Computed values

[r²SCAN] non-crystalline Ta2O5, Al_Ta, mean over sites (remark: the same calculation in HSE06 failed its lab check; a learned potential made the glass): transition level above valence band (0/-1) = 1.16 eV, transition level above valence band (-1/-2) = 0.58 eV, transition level above valence band (0/-2) = 0.87 eV
[r2SCAN with HSE06's shift] non-crystalline Zr13Te20.3O66.7 (remark: a learned potential made the glass): calculated Tauc gap = 3.737 eV, refractive index at 633 nm = 2.110
[r2SCAN+rVV10] non-crystalline silver-germanium-selenium-sulfur (11 at.% Ag, 20 at.% Ge, 47 at.% Se and 22 at.% S) (remark: a learned potential made the glass; its conductivities tend to be high): Cahill-Pohl minimum thermal conductivity at 300 K = 0.31 W/(m K), Cahill-Pohl minimum thermal conductivity at high temperature = 0.32 W/(m K), longitudinal speed of sound = 2.49 km/s, transverse speed of sound = 1.30 km/s
[r2SCAN+rVV10] non-crystalline Ge10.7Ti8.8Si7.8Ta5.2O67.5 (remark: a learned potential made the glass; this method failed its lab check; its conductivities tend to be low): Allen-Feldman thermal conductivity at 300 K = 0.641 W/(m K), thermal diffusivity at 300 K = 0.333 mm²/s
[r2SCAN+rVV10] non-crystalline Ta17.1Ti13.4O69.5 (remark: a learned potential made the glass): harmonic heat capacity (100 K) = 0.152 J/(g K), harmonic heat capacity (150 K) = 0.231 J/(g K), harmonic heat capacity (200 K) = 0.294 J/(g K), harmonic heat capacity (250 K) = 0.342 J/(g K), harmonic heat capacity (300 K) = 0.378 J/(g K), harmonic heat capacity (400 K) = 0.425 J/(g K)
[r2SCAN+rVV10] amorphous Sn75Zn14In11 oxide (remark: a learned potential made the glass; this method failed its lab check; its conductivities tend to be low): Allen-Feldman thermal conductivity (100 K) = 0.449 W/(m K), Allen-Feldman thermal conductivity (150 K) = 0.599 W/(m K), Allen-Feldman thermal conductivity (200 K) = 0.704 W/(m K), Allen-Feldman thermal conductivity (250 K) = 0.778 W/(m K), Allen-Feldman thermal conductivity (400 K) = 0.893 W/(m K), Allen-Feldman thermal conductivity (500 K) = 0.928 W/(m K)
[r2SCAN with HSE06's shift] non-crystalline Zr19.3Si14O66.7 (remark: a learned potential made the glass): calculated Tauc gap = 5.402 eV, refractive index at 633 nm = 1.898
[r²SCAN] amorphous zirconium-nickel (62 at.% Zr and 38 at.% Ni) (remark: a learned potential made the glass): Kubo-Greenwood resistivity at 300 K = 170 μΩ cm
[r2SCAN+rVV10] non-crystalline Ta18.5Ge11.8O69.7 (remark: a learned potential made the glass): Cahill-Pohl minimum thermal conductivity at 300 K = 0.74 W/(m K), Cahill-Pohl minimum thermal conductivity at high temperature = 0.79 W/(m K), longitudinal speed of sound = 3.96 km/s, transverse speed of sound = 2.22 km/s
[r2SCAN+rVV10] amorphous Si41Ca25B19Al15 oxynitride with 10% N (remark: a learned potential made the glass): harmonic heat capacity (100 K) = 0.283 J/(g K), harmonic heat capacity (150 K) = 0.438 J/(g K), harmonic heat capacity (200 K) = 0.565 J/(g K), harmonic heat capacity (250 K) = 0.669 J/(g K), harmonic heat capacity (300 K) = 0.756 J/(g K), harmonic heat capacity (400 K) = 0.885 J/(g K)
[HSE] non-crystalline Si2N2O, Ti_Si (remark: this method missed its lab check in oxides; a learned potential made the glass): standard deviation over sites of the vertical level above valence band (charge 0 to -1) = 0.47 eV, standard deviation over sites of the vertical level above valence band (charge -1 to 0) = 0.58 eV, standard deviation over sites of the vertical level above valence band (charge -2 to -1) = 0.61 eV
[r2SCAN+rVV10] non-crystalline Ta15.8Ti10.1Bi5.7O68.4 (remark: a learned potential made the glass): harmonic heat capacity (100 K) = 0.144 J/(g K), harmonic heat capacity (150 K) = 0.211 J/(g K), harmonic heat capacity (200 K) = 0.263 J/(g K), harmonic heat capacity (250 K) = 0.302 J/(g K), harmonic heat capacity (300 K) = 0.332 J/(g K), harmonic heat capacity (400 K) = 0.370 J/(g K)